Calculated properties

monoclinic HgZnSeTe (#9)
functional: PBEsol
⟨d⟩ from the Hg site to its 4 NNs: 2.738 Å

monoclinic PbHg2ZnSe4 (#6)
functional: r2SCAN
⟨d⟩ from the Hg site to its 4 NNs: 2.710 Å

Hg2Ge2Sb3P (C2)
functional: r2SCAN
⟨d⟩ from the Hg site to its 4 NNs: 2.747 Å

monoclinic Hg2SeTe (#8)
functional: r2SCAN
⟨d⟩ from the Hg site to its 4 NNs: 2.767 Å